Task: estimate the AM05 result for monoclinic Zr<sub>2</sub>BiAsSe<sub>2</sub> (Cm, monoclinic) (remark: doubtful: it includes the strain energy of another functional's geometry).
Answer: energy of mixing from ZrAsSe and ZrBiSe in the Immm structure -15.86 meV/atom